Calculated properties

Q: What does PBEsol give for Si on the Ti sublattice at the Σ5 symmetric tilt grain boundary with (210) boundary plane and [001] tilt axis in rock-salt TiN (1 solute atom per 0.80 nm²) (remark: not checked against measurements)?
A: The Rice-Wang change in cleavage work per impurity atom (negative when embrittling), impurity at its minimum-energy site on either cleaved surface is -0.53 eV.

Q: What does BEEF-vdW on rescaled rev-vdW-DF2 geometries give for Mg in place of one Si atom 3.3 Å below the Ni/Si-terminated NiSi(010) surface (axes b < a < c) (remark: the same calculation in rev-vdW-DF2 missed its lab check on pure metals)?
A: The reaction energy ΔE for host + Mg(s) → Mg-substituted host + Si(s) is 0.54 eV and the segregation energy relative to the equivalent site 5.0 Å below the surface (negative if this site is favored) is -0.18 eV.

Task: estimate the r2SCAN with HSE06 band edges result for Ni on Zn's site in MgZn7Se8 (F-43m) (an ordered alloy, on the 24g site with 4 Se neighbours at a mean 2.46 Å, in the growth that favours it most, with chemical potentials relative to the elements of -0.33 eV for Ni and -1.31 eV for Zn) (remark: not checked against measurements).
Answer: formation energy (charge +1, Fermi level at VBM) 0.19 eV, formation energy (charge 0, Fermi level at VBM) 0.52 eV, formation energy (charge -1, Fermi level at VBM) 2.43 eV, formation energy (charge -2, Fermi level at VBM) 5.71 eV and midgap formation energy 0.52 eV

Q: What does r2SCAN give for a Ga atom (bonded to 4 O; 3.70 Å from the defect) at an O vacancy holding two H (charge +2; as one H on metal and a hydroxyl; the missing O was bonded to 4 Zn; nearest metals Zn at 1.8 Å, Zn at 2.1 Å, Zn at 2.7 Å, Zn at 2.9 Å and Ga at 3.5 Å) in a-InGaZnO (In:Ga:Zn = 1:3:6) (remark: such values missed their lab check; a learned potential made the glass; the sign means little, as η is near 1)?
A: The ⁷¹Ga quadrupole coupling constant (C_Q) is 11.0 MHz and the ηQ is 0.93.

Task: estimate the rev-vdW-DF2 result for Al(acac)Cl adsorbed on Al-terminated NiAl(100) (acac: acetylacetonate).
Answer: closest C(ads)–Al(surf) contact 2.07 angstrom, closest O(ads)–Al(surf) contact 1.83 angstrom, longest Al-C bond length in the adsorbate 2.45 angstrom, longest C-C bond length in the adsorbate 1.52 angstrom, Al–O bond length in the adsorbate 1.82 angstrom and C–O bond length in the adsorbate 1.62 angstrom

Task: estimate the HSE06 on r2SCAN geometries result for an In atom (bonded to 5 O; to 6 O without the defect; 2.88 Å from the defect) at interstitial H (charge -1; as H on metal; nearest metals In at 1.9 Å, In at 2.1 Å, In at 2.9 Å, In at 3.3 Å and In at 3.4 Å) in In₂O₃ in the amorphous phase (remark: such values missed their lab check, which had only other elements; a learned potential made the glass; usually not the lowest form at this charge).
Answer: ¹¹⁵In nuclear quadrupole coupling constant (C_Q) -191 MHz

Task: estimate the r2SCAN ΔSCF on HSE06 geometries result for an O atom (bonded to 2 Si at 1.67 to 1.68 Å with an angle of 168°; 1.7 Å from the defect's centre; 2.5 Å into the amorphous SiO2 from the Si/SiO2 interface at the channel's upper face) at interstitial H (charge +1; 1.0 Å into the amorphous SiO2 from the Si/SiO2 interface at the channel's upper face) in a stack of ZrO₂ on SiO₂/Si(001) (remark: atoms' shifts narrowly missed their lab check; one small model of the interface).
Answer: O 1s core-level shift (CLS) referenced to the mean binding energy within the a-SiO₂ on the channel's upper side in the absence of the defect 0.83 eV

Q: What does HSE06 on r2SCAN geometries give for an In atom (neighbours O at 2.10, 2.13, 2.14 and 2.18 Å; H at 1.92 Å; nearest metal In at 3.16 Å; 1.92 Å from the defect) at an O vacancy holding one H (charge +1; as H on metal; the missing O was bonded to 3 In and 1 Zn; nearest metals In at 2.2 Å, In at 2.3 Å, Zn at 2.5 Å, In at 2.6 Å and Ga at 3.3 Å) in amorphous In-Ga-Zn oxide (In:Ga:Zn = 4:1:1) (remark: such values missed their lab check, which had only other elements; a learned potential made the glass)?
A: The ¹¹⁵In nuclear quadrupole coupling constant (C_Q) is 306 MHz and the ηQ is 0.38.

Q: What does HSE06 give for Be substituting for Ga in alpha-GaN (charge 0, spin 1/2, about C3v symmetry, nucleus: Be with 3 N at 1.71 Å, part of the defect, 2.65 Å from the atom with the most spin)?
A: The Np↑ − Np↓ in the atom's PAW sphere is -0.002 electrons.

Task: estimate the RPBE//r2SCAN+rVV10 result for initially bare Au(111), after adsorbing 3.4 O per nm² (0.87 nm² cell) (remark: a rebuilt layer, which a real surface needn't reach; r2SCAN+rVV10 missed its lab check on level shifts).
Answer: WF 5.40 eV and work function change upon surface modification 0.41 eV

Task: estimate the HSE06 result for a silicon dangling bond back-bonded to three carbon atoms near the interface of Al₂O₃ with the (0001) face of 4H-SiC (0.9 Å into the 4H-SiC from interface 1, the Si face, (0001), of 4H-SiC against Al2O3, total charge 0, reaction: Si-H → bare Si + H on a nearby anion) (remark: one path at one site in one model; this method missed its lab check).
Answer: Ea (forward) 2.35 eV, barrier height for the reverse reaction 0.15 eV and energy change of the reaction (products minus reactants) 2.20 eV

Q: What does r2SCAN+rVV10 give for single Zn atom on freestanding 1T-ZrS₂ monolayer with two S vacancies at nearest sites on opposite faces (transition-state structure for through-plane migration across the sheet)?
A: The minimum Zn–S separation is 2.52 angstrom.

Q: What does PBEsol give for cluster of 5 Ti atoms on Rh(111) (lowest-lying isomer found, unreacted with the support) (remark: the same calculation in r2SCAN+rVV10 missed its lab check; a larger cell may hold a lower, longer shape)?
A: The cluster binding energy per atom vs. separated adatoms on the surface (positive = bound) is -0.41 eV, the E_(N−1) + E1 − EN (adsorbed clusters and isolated adatom) is -0.85 eV, the per-atom energy with the bulk metal as zero is -0.86 eV and the E_bind per atom, free-atom reference (positive = stable) is 6.68 eV.

Q: What does RPBE//r2SCAN+rVV10 give for the reaction SiH3Cl(g) → SiH2Cl* + H* (dissociative adsorption) at the two atoms of one dimer (bare Ge and bare Ge) on 2×1-reconstructed Ge(001), otherwise Cl-terminated (2.56 nm² surface cell) (remark: not checked against measurements)?
A: The adsorption energy before reaction (negative if bound) is 0.00 eV and the product energy referenced to the separated reactants is -0.78 eV.

Q: What does r2SCAN+rVV10 give for SiH3(NMe2) adsorbed on α-cristobalite SiO2(101) with 4.9 NH2 per nm² (adsorbed as the whole molecule, 0.61 per square nanometre) (remark: the surface is metastable, as it has a lower form)?
A: The deformation energy of the substrate is 0.05 eV, the E(adsorbate in adsorbed geometry) − E(relaxed free adsorbate) is 0.02 eV, the adsorbate-surface interaction energy relative to the deformed fragments is -0.58 eV and the nonlocal dispersion contribution to the adsorption energy is -0.27 eV.

Task: estimate the harmonic transition-state theory on r2SCAN+rVV10//rev-vdW-DF2 result for the reaction CH3CH2OH* → CH2CH2OH* + H* on Ru(0001) precovered with 5.9 Cl per nm² (1.02 nm² cell) (remark: the same calculation in rev-vdW-DF2 missed its lab check on clean surfaces' barriers; the barrier may be too high, as the path starts above the reactants' lowest state).
Answer: log10 of the forward rate coefficient in s⁻¹ at 200 °C 4.4, log10 of the forward rate coefficient in s⁻¹ at 300 °C 5.6, log10 of the forward rate coefficient in s⁻¹ at 400 °C 6.4 and log10 of the reverse reaction rate per site in s⁻¹ at unit coverages and 300 °C 7.8

Q: What does HSE06 give for the complex formed by an Al substitutional and a S substitutional in cubic diamond (C) (most stable geometry for each charge state)?
A: The (+/0) donor level above the valence band is 3.99 eV, the linear pressure coefficient of ε(+1/0) − E_VBM is 9 meV/GPa and the ∂(E_CBM − ε(+1/0))/∂P is -4 meV/GPa.

Q: What does HISS give for interstitial H in amorphous Sn-Zn oxide (Sn:Zn = 2:1) (Fermi level at the conduction band minimum, against ½H2) (remark: a learned potential made the glass; not checked against measurements)?
A: The site-to-site variation (standard deviation) of ΔHf for the defect with charge +1 is 0.17 eV and the site-to-site spread (1σ) in the formation energy of the -1 state with only the hydride counted for the -1 state is 0.37 eV.

Q: What does r2SCAN give for the complex formed by B substituting for Mg and a missing O atom in Mg1 O1 (No. 225) (defect charge of +3)?
A: The ⟨q_Bader⟩ over 2 O atoms at 1.7 Å from the defect centre is -1.67 e, the ⟨q_Bader⟩ over 2 Mg atoms at 2.4 Å from the defect centre is 1.65 e, the ⟨q_Bader⟩ over 3 O atoms at 2.6 Å from the defect centre is -1.64 e, the Bader charge of one O atom 2.8 Å from the defect center is -1.66 e, the ⟨q_Bader⟩ over 3 Mg atoms at 2.9 Å from the defect centre is 1.65 e and the Bader charge of one O atom 3.2 Å from the defect center is -1.66 e.

Task: estimate the RPBE//rev-vdW-DF2 result for Co(CO)₃(NO)* → Co(CO)₃* + NO* on CH₃CH(CH₂)CH₃-precovered (2.2 nm⁻²) Al/Co-terminated CoAl(110) (surface cell area 0.91 nm²) (remark: an adsorbed state may be short-lived; it may split as it lands; the layer rearranges into a higher form than its reference, and a lower one may exist; the barrier may be far too high, as the top wasn't joined to the reactant; no saddle, as the path falls straight to the products).
Answer: energy barrier of the proposed pathway from the adsorbed reactant 0.62 eV

Task: estimate the CCSD(T)//ωB97X-D3(BJ) result for the gas-phase dissociative ionization e⁻ + Nb(vinyl)F4 → Nb(vinyl)F3⁺ (rearranged) + F + 2 e⁻ (remark: not checked against measurements).
Answer: thermochemical threshold Eth(0 K) 12.80 eV

Task: estimate the r2SCAN result for an O vacancy with one H 2.7 Å away (charge 0; as H on metal; the missing O was bonded to 2 In and 2 Ga; the metals nearest to the vacant site are In at 1.9 Å, Ga at 2.1 Å, In at 2.2 Å, Ga at 2.5 Å and Ga at 3.6 Å) in amorphous In-Ga oxide (In:Ga = 2:1) (remark: not checked against measurements; a learned potential made the glass; this form is never the stable one in HSE06).
Answer: second-moment width √M2 of the full In, Ga and H ESR hyperfine envelope 315.5 mT, square root of the second central moment of the full EPR spectrum due to In, Ga and H hyperfine interactions without the nucleus contributing most 26.8 mT and spin delocalization (participation ratio, fraction of the ~180-atom cell) 0.050

Task: estimate the PBEsol on r2SCAN geometries result for Bi diffusion via vacancies in N3 Nb4 (No. 139) (substitutional on the Nb site, paired with a Nb vacancy, chemical potentials limited by the elemental phases or spontaneous vacancy formation, competing compounds neglected) (remark: the same calculation in r2SCAN missed its lab check; diffusion in real samples may be far faster).
Answer: activation energy for diffusion including vacancy formation in the niobium-rich limit 5.12 eV and activation energy for diffusion including vacancy formation in the nitrogen-rich limit 3.08 eV

Task: estimate the BEEF-vdW on rescaled rev-vdW-DF2 geometries result for interstitial hydrogen just below the silicon-terminated (021) surface of ZrSi₂ (axes c < a < b, the most weakly bound atom of an adsorbed layer of 9.8 H atoms/nm² (6 per cell), with the others left on the surface, most stable site up to 2.58 Å deep) (remark: the same calculation in rev-vdW-DF2 missed its lab check on pure metals).
Answer: E_rel with respect to H_ads 1.05 eV